Calculated properties

| Compound | Symmetry | Method | Alloy formation energy referenced to the Fm-3m phases of platinum and iridium [meV atom⁻¹] |
|---|---|---|---|
| IrPt | P4/mmm | PET-OMat-S (machine-learned potential) | 99.92 |